With r2SCAN+rVV10, we obtain for CrVO2(OH)2 (Pm, no. 6) a calculated bandgap energy of 0.63 eV.

With r2SCAN+rVV10, we obtain for Ti3Fe5ZnSn3 (P3m1, no. 156) a bulk modulus B0 of 130 GPa.

With r2SCAN, we obtain for CrTiO2N (Cc, no. 9) an E_f of -2.28 eV per atom.

With phonons alone in r2SCAN, at 300 K, we obtain for NbCuGa2 (P4/mmm) (spin-orbit: if heavy) an intrinsic (phonon-limited) resistivity ρ at room temperature of 8.33 micro-ohm cm and an electron mean free path λ at room temperature (r2SCAN, with any SOC correction) of 21.4 nm.

Calculations on SiTeSe (I212121, no. 24) (carriers: holes, per-atom: 0.1) with PBEsol yield a superconducting critical temperature Tc at a hole concentration of 0.1 per atom of 2.5 K, a superconducting Tc from an anisotropic calculation at a hole concentration of 0.1 per atom of 2.7 K, an e-ph coupling parameter with 0.1 electrons removed per atom of 0.73 and a logarithmically averaged phonon frequency ωln for hole doping of 0.1 per atom of 6.4 meV.

With r2SCAN+rVV10, we obtain for ZnIn3AsS4 (P1, no. 1) a bulk modulus B0 of 36 GPa.

Calculations on Cs2AgAl3Te6 (C2/c, no. 15) with r2SCAN yield a calculated bandgap energy of 2.18 eV.

With perturbation theory (r2SCAN), we obtain for Cd2Te3O8 (C2/c, no. 15) (temperature: 900, bands: hse06, carriers: electrons, doping: 19) a high-frequency dielectric constant used as input to AMSET of 3.7.